Computed values

According to r2SCAN+U, Sr5La2V2O11 (I4/mmm, tetragonal) has a volume of 15 Å³ per atom.